Calculated properties

compound & space group & case & experiment & theory & remark & result \\
\hline
Ba$_4$PtTi$_3$O$_{12}$ & R$\bar{3}$m, no. 166 & - & - & DFT (r2SCAN) & - & ΔE$_f$ -3.0 eV per atom \\
SrZn$_7$O$_8$ & P3m1, no. 156 & - & - & hybrid DFT (HSE06) & - & calculated E$_g$^SOC 2.68 eV \\
Fe$_2$Ga$_3$ & P$\bar{3}$m1, no. 164 & - & - & revTPSS & - & cell volume per atom 14 Å3/atom \\
Y$_8$TcSi$_7$O$_{28}$ & Cm, no. 8 & - & - & revTPSS & the magnetic order is undecided & total magnetic moment per atom 0.0 μB/atom \\
Cu2HgSiTe3Se & Cm & neutral Cu vacancy, Cu-rich & - & DFT (r2SCAN) & - & E$_f$ 0.0 eV \\
CaRhTeO$_6$ & P312, no. 149 & - & - & hybrid DFT (HSE06) & - & calculated band gap E$_g$ 1.7 eV \\
Hf$_3$ZnO & Cmcm, no. 63 & - & - & DFT (r2SCAN) & metallic, and in good metals electrons carry most of the heat & Wiedemann–Franz estimate of κ$_e$ at T = 300 K 16.00 W/mK; average sound velocity v$_m$ 2.91 km s⁻¹; highest acoustic velocity v$_{max}$ over all propagation directions 5.13 km s⁻¹; lowest elastic wave velocity along any direction 2.21 km s⁻¹; polycrystalline acoustic impedance 59.5 MRayl; Cahill's glass limit of the phonon thermal conductivity at 300 K 0.80 W/mK \\
Ta5N6 & P63/mcm & neutral N vacancy & - & DFT (r2SCAN) & - & total magnetic moment difference (cell with one vacancy minus perfect cell) 0.00 Bohr magnetons \\
CsTmZnSe$_3$ & Cmcm, no. 63 & - & density 5.711 g/cm³ (orthorhombic, 153 K, calculated from X-ray cell) & r²SCAN+rVV10 & - & density ρ 5.76 g/cm³; energy relative to competing phases -34 meV per atom \\
Ti$_2$ZnN & P6$_3$/mmc, no. 194 & - & - & DFT (PBEsol) & - & density ρ 5.70 g/cm³; energy relative to competing phases 42 meV per atom; electronic DOS g(E$_F$) 0.52 per eV per atom \\
BiSb$_2$Te$_3$ & P$\bar{3}$m1, no. 164 & - & - & DFT (LDA) & - & density ρ 7.41 g/cm³; energy relative to competing phases 3 meV per atom; electronic DOS g(E$_F$) 0.02 per eV per atom \\
Pt$_3$Ag$_2$ & R$\bar{3}$m, no. 166 & C interstitial defect (C$_{\mathrm{i}}$) & - & DFT (r2SCAN) & - & binding energy of an extra carbon atom to the host lattice -1.15 eV; ΔV on adding one C atom 9.3 Å³; change in the cell's net magnetic moment due to a single carbon interstitial 0.00 Bohr magnetons \\
AgCuAl2S4 & I-42m & - & - & DFT (r2SCAN) & - & elastic shear modulus 28 GPa; modulus of elasticity 76 GPa \\
Mg7ZnSb8F40 & P1 & - & - & hybrid DFT (HSE06) & - & calculated E$_g$^SOC 5.50 eV \\
Cu16Mg8Sn7RuTe32 & I-42m & - & - & r²SCAN+rVV10 & - & density ρ 5.54 g/cm³; energy relative to competing phases 62 meV per atom; crystal binding energy relative to isolated atoms 3.32 eV per atom \\
LiNbO3-type ZnSnO3 & R3c & - & - & r²SCAN+rVV10 & - & ΔE$_f$ -1.8 eV per atom \\
orthorhombic germanium monosulfide & - & P on the S site (PS) & - & a hydrogen-like model (on r²SCAN+rVV10's band mass) & a hydrogen-like estimate & defect acceptor level above the valence band edge 0.05 eV; ionization energy of the deepest defect level, measured from the nearer band edge 0.05 eV \\
samarium cobalt silicide SmCo9Si2 & I41/amd & - & saturation moment per atom 0.717 μB & DFT (r2SCAN) & 4f moments left out & total magnetic moment per atom 1.1 μB/atom \\
periclase (magnesium oxide) & - & - & - & DFT (r2SCAN) & - & hole polaron level above the VBM 1.12 eV; self-trapping energy E$_{ST}$ of a hole 0.33 eV \\
InSb$_2$Se(110) surface & P4/mmm, no. 123 & - & - & r²SCAN+rVV10 & - & work function Φ 4.4 eV \\
Ga$_4$Al$_2$O$_9$ & P$\bar{3}$c1, no. 165 & - & - & hybrid DFT (HSE06) & - & calculated band gap E$_g$ 5.6 eV \\
AuSn$_3$Se$_2$ & I4/mmm, no. 139 & - & - & r²SCAN+rVV10 & - & elastic shear modulus 26 GPa; modulus of elasticity 69 GPa \\
Ga$_2$Ti$_2$O$_7$ & P2/m, no. 10 & - & - & DFT (r2SCAN) & - & ΔE$_f$ -2.8 eV per atom \\
AuBiAs & P2$_1$3, no. 198 & - & - & DFT (r2SCAN) & - & cell volume per atom 24 Å3/atom \\